First-principles data

- monoclinic HfO2 (space group P21/c), Y on Hf's site next to interstitial H, charge +1, spin 1/2, about C1 symmetry, nucleus: O with 2 Hf at 2.14 to 2.17 Å and 1 Y at 2.39 Å, with the most spin: r²SCAN on HSE06 geometries e²qQ/h for ¹⁷O -11.6 MHz, spin density integrated over the atom's Voronoi cell 0.657 electrons
- magnesium oxide (MgO) (space group No. 225), zirconium at the magnesium position, charge +1, spin 1/2, about D4h symmetry, nucleus: O with 1 Zr at 2.10 Å and 5 Mg at 2.13 to 2.17 Å, 2.1 Å from the atom with the most spin, mean of 2 alike: r²SCAN on HSE06 geometries e²qQ/h for ¹⁷O 1.08 MHz, spin density integrated over the atom's Voronoi cell 0.002 electrons
- corundum (alumina), germanium–silicon complex (Ge<sub>Al</sub>–Si<sub>Al</sub>), charge +1, spin 1/2, about C1 symmetry, nucleus: O with 3 Al at 1.85 to 2.00 Å and 1 Ge at 1.87 Å, 1.87 Å from the atom with the most spin: HSE (remark: this charge is never the stable one; the sign means little, as η is near 1) e²qQ/h for ¹⁷O -3.00 MHz, asymmetry parameter of the electric-field-gradient (EFG) tensor 0.98
- monoclinic zirconia, technetium at the zirconium position, charge -3, spin 1, about C1 symmetry, nucleus: O with 3 Zr at 2.06 to 2.16 Å, 2.96 Å from the atom with the most spin: r²SCAN on HSE06 geometries (remark: this charge is never the stable one; the ground state is unsure) e²qQ/h for ¹⁷O -0.58 MHz, spin density integrated over the atom's Voronoi cell 0.038 electrons
- hafnium silicate (HfSiO<sub>4</sub>) (space group No. 141), lanthanum–hydrogen complex (La<sub>Hf</sub>–H<sub>i</sub>), charge +1, spin 1/2, about C1 symmetry, nucleus: O with 1 Si at 1.66 Å and 2 Hf at 2.19 to 2.30 Å, 2.24 Å from the atom with the most spin: PBEsol on HSE06 geometries (remark: the defect's images may have set the spin's place; the sign means little, as η is near 1) e²qQ/h for ¹⁷O 3.60 MHz
- alpha-quartz silica, carbon–sulfur complex (C<sub>O</sub>–S<sub>O</sub>), charge +1, spin 1/2, about C1 symmetry, nucleus: O with 2 Si at 1.58 to 1.63 Å, 3.98 Å from the atom with the most spin: r²SCAN on HSE06 geometries e²qQ/h for ¹⁷O -5.11 MHz, spin density integrated over the atom's Voronoi cell 0.012 electrons
- β-gallium oxide (space group No. 12), lithium–hydrogen complex (Li<sub>Ga</sub>–H<sub>i</sub>), charge +1, spin 1, on the Ga site with 4 O at a mean 1.84 Å, about Cs symmetry, nucleus: O with 3 Ga at 1.85 to 2.01 Å, 2.44 Å from the atom with the most spin, mean of 2 alike: r²SCAN on HSE06 geometries e²qQ/h for ¹⁷O 2.15 MHz, spin density integrated over the atom's Voronoi cell 0.192 electrons
- HfZrO4 (space group Pc), Si on Hf's site next to interstitial H, polar orthorhombic phase, Hf and Zr in alternate (001) planes, charge 0, spin 1/2, about C1 symmetry, nucleus: O with 1 Si at 1.64 Å, 1 Hf at 2.21 Å and 1 Zr at 2.22 Å, 1.64 Å from the atom with the most spin: r²SCAN on HSE06 geometries (remark: this charge is never the stable one; the sign means little, as η is near 1) e²qQ/h for ¹⁷O -2.77 MHz
- rutile tin dioxide (space group No. 136), antimony–vacancy complex (Sb<sub>Sn</sub>–Vac<sub>Sn</sub>), charge -2, spin 1/2, about C1 symmetry, nucleus: O with 3 Sn at 2.07 to 2.09 Å, 2.62 Å from the atom with the most spin: r²SCAN on HSE06 geometries (remark: not fully relaxed) e²qQ/h for ¹⁷O 5.21 MHz, spin density integrated over the atom's Voronoi cell 0.088 electrons
- cubic yttrium oxide (space group No. 206), zirconium–vacancy complex (Zr<sub>Y</sub>–Vac<sub>O</sub>), charge 0, spin 1/2, on the Y site with 6 O at a mean 2.28 Å, about C1 symmetry, nucleus: O with 1 Zr at 2.14 Å and 3 Y at 2.24 to 2.30 Å, 2.14 Å from the atom with the most spin: DD-PBE0 on HSE06 geometries (remark: the sign means little, as η is near 1) e²qQ/h for ¹⁷O -1.29 MHz
- rutile GeO2 (space group P42/mnm), As on Ge's site next to F on O's site, charge +1, spin 1/2, about Cs symmetry, nucleus: O with 2 Ge at 1.86 to 1.93 Å and 1 As at 1.90 Å, 1.9 Å from the atom with the most spin: r²SCAN on HSE06 geometries (remark: this charge is never the stable one) e²qQ/h for ¹⁷O 8.33 MHz, spin density integrated over the atom's Voronoi cell 0.114 electrons
- wurtzite ZnO (space group P63mc), Ag on Zn's site next to Mg on Zn's site, charge 0, spin 1/2, about C1 symmetry, nucleus: O with 4 Zn at 1.98 to 2.00 Å, 3.05 Å from the atom with the most spin: r²SCAN on HSE06 geometries e²qQ/h for ¹⁷O 0.61 MHz, spin density integrated over the atom's Voronoi cell 0.013 electrons